Computed values

r²SCAN gives rhombohedral Pt3Ag5 (space group #166) an elastic constant C44 of 33.10 GPa, a Poisson's ratio (Hill average) of 0.368, a longitudinal speed of sound in a polycrystal of 3.932 km/s, a transverse speed of sound in a polycrystal of 1.796 km/s and an elastic Debye temperature of 237.5 K.

SevenNet-0 (machine-learned potential) gives tetragonal LaPt2Al2 (space group #129) an elastic constant C44 of 17.31 GPa, a Poisson's ratio (Hill average) of 0.439, a longitudinal speed of sound in a polycrystal of 3.469 km/s, a transverse speed of sound in a polycrystal of 1.141 km/s and an elastic Debye temperature of 143.1 K.

GGA-PBEsol gives tetragonal Ca6SnSiO2 (space group #123) an elastic constant C44 of 53.03 GPa, a Poisson's ratio (Hill average) of 0.178, a longitudinal speed of sound in a polycrystal of 6.290 km/s, a transverse speed of sound in a polycrystal of 3.936 km/s and an elastic Debye temperature of 467.4 K.

vdW-DF2 predicts that tetragonal LiSr2CuO4 (space group #123) (lattice parameters set to LiSr2AgO4 values) has an elastic constant C44 of 31.41 GPa, a Poisson's ratio (Hill average) of 0.337, a longitudinal speed of sound in a polycrystal of 4.833 km/s, a transverse speed of sound in a polycrystal of 2.397 km/s and an elastic Debye temperature of 325.1 K.